| compound | symmetry | system | method | remark | S (900 K, doping 1e+18 cm⁻³) [μV/K] | S (900 K, doping 1e+19 cm⁻³) [μV/K] | S (900 K, doping 1e+20 cm⁻³) [μV/K] | S (900 K, doping 1e+21 cm⁻³) [μV/K] |
|---|---|---|---|---|---|---|---|---|
| Au2P3 | C2/m, #12 | mobile electrons | r2SCAN + SOC | The undoped crystal's own electrons and holes change the coefficient by 10 μV/K or more up to 10¹⁹ per cm³ at 300 K, up to 10²⁰ at 600 K and up to 10²⁰ at 900 K, and the second set's often at heavier doping and lower temperature too. Those values, of which some even have their sign reversed, hang on the overlap, and on giving electrons and holes the same relaxation time. r2SCAN can close a real gap. HSE06 gives these bands no gap | 9 | 4 | -44 | -74 |